r2SCAN run on Ru2PtAl4 (space group R-3m) finished: density ρ = 8.094 g/cm^3, mean nearest-neighbour (NN) spacing = 2.510 Å, a-axis length = 4.230 Å, unit-cell parameter c = 20.06 Å, average nearest-neighbor distance at the 14-coordinate Pt site = 2.763 Å
r2SCAN run on TiTaGe (space group I4/mmm) finished: density ρ = 9.775 g/cm^3, mean nearest-neighbour (NN) spacing = 2.638 Å, a-axis length = 3.799 Å, unit-cell parameter c = 14.19 Å, average nearest-neighbor distance at the 5-coordinate Ti site = 2.699 Å
r2SCAN run on Ta2SiC (space group P6_3/mmc) finished: density ρ = 12.13 g/cm^3, mean nearest-neighbour (NN) spacing = 2.315 Å, a-axis length = 3.220 Å, unit-cell parameter c = 12.25 Å, average nearest-neighbor distance at the 3-coordinate Ta site = 2.208 Å
r2SCAN run on Hf6ZrTiN2 (space group P4/mmm), P4/mmm order with 33% unlike pairs finished: density ρ = 11.48 g/cm^3, mean nearest-neighbour (NN) spacing = 2.415 Å
r2SCAN run on SrAlBr6 (space group Fm-3m) finished: density ρ = 2.979 g/cm^3, mean nearest-neighbour (NN) spacing = 2.543 Å, a-axis length = 10.98 Å, average nearest-neighbor distance at the 6-coordinate Sr site = 3.015 Å
PBEsol run on NiRhF6 (space group R-3) finished: density ρ = 4.881 g/cm^3, mean nearest-neighbour (NN) spacing = 1.938 Å, a-axis length = 4.921 Å, unit-cell parameter c = 13.41 Å, average nearest-neighbor distance at the 6-coordinate Ni site = 1.941 Å
HSE06 run on Ca2SiO4 (space group P21/m) finished: density ρ = 3.097 g/cm^3, mean nearest-neighbour (NN) spacing = 1.826 Å, a-axis length = 5.382 Å, unit-cell edge length b = 5.635 Å, unit-cell parameter c = 6.423 Å, ∠(a, c) of the conventional cell = 108.5 °; vs expt.: Ca2SiO4 (orthorhombic): density = 2.97 g/cm³ (second of two orthorhombic forms listed)
r2SCAN run on Cs2TlBiCl6 (space group Fm-3m) finished: density ρ = 3.978 g/cm^3, mean nearest-neighbour (NN) spacing = 3.000 Å, a-axis length = 11.42 Å, average nearest-neighbor distance at the 6-coordinate Bi site = 2.701 Å
HSE06 run on MgAg2SiTeSe3 (space group Cm) finished: density ρ = 4.913 g/cm^3, mean nearest-neighbour (NN) spacing = 2.447 Å, a-axis length = 8.434 Å, unit-cell edge length b = 8.256 Å, unit-cell parameter c = 7.413 Å, ∠(a, c) of the conventional cell = 124.1 °
r²SCAN+D3(BJ) run on Ti3S3Se2Te (space group P3m1) finished: density ρ = 4.562 g/cm^3, mean nearest-neighbour (NN) spacing = 2.496 Å, a-axis length = 3.498 Å, unit-cell parameter c = 18.04 Å, average nearest-neighbor distance at the 6-coordinate Ti site = 2.520 Å
r²SCAN+D3(BJ) run on PtMo2Se4Te2 (space group P-6m2) finished: density ρ = 7.825 g/cm^3, mean nearest-neighbour (NN) spacing = 2.603 Å, a-axis length = 3.370 Å, unit-cell parameter c = 20.68 Å, average nearest-neighbor distance at the 6-coordinate Pt site = 2.725 Å
HSE06 run on Pb5MgSe6 (space group C2/m) finished: density ρ = 7.596 g/cm^3, mean nearest-neighbour (NN) spacing = 2.903 Å, a-axis length = 7.451 Å, unit-cell edge length b = 12.84 Å, unit-cell parameter c = 7.439 Å, ∠(a, c) of the conventional cell = 109.5 °
r2SCAN run on ordered Ga0.125Al0.875Sb0.25As0.75 (space group Pm) finished: density ρ = 4.047 g/cm^3, mean nearest-neighbour (NN) spacing = 2.478 Å, a-axis length = 7.108 Å, unit-cell edge length b = 4.101 Å, unit-cell parameter c = 13.61 Å, ∠(a, c) of the conventional cell = 100.1 °
PBEsol run on Mn2NiAl2B2 (space group Cmmm) finished: density ρ = 5.939 g/cm^3, mean nearest-neighbour (NN) spacing = 2.112 Å, a-axis length = 2.838 Å, unit-cell edge length b = 17.10 Å, unit-cell parameter c = 2.813 Å, average nearest-neighbor distance at the 8-coordinate Ni site = 2.470 Å
r2SCAN run on Ni3Pd2CuSn2 (space group Pm) finished: density ρ = 10.21 g/cm^3, mean nearest-neighbour (NN) spacing = 2.591 Å, a-axis length = 5.357 Å, unit-cell edge length b = 4.387 Å, unit-cell parameter c = 5.439 Å, ∠(a, c) of the conventional cell = 118.7 °
PBEsol run on HfAl2F8 (space group C2/m) finished: density ρ = 4.259 g/cm^3, a-axis length = 8.433 Å, unit-cell edge length b = 6.859 Å, unit-cell parameter c = 5.184 Å, ∠(a, c) of the conventional cell = 90.85 °, average nearest-neighbor distance at the 5-coordinate Al site = 1.933 Å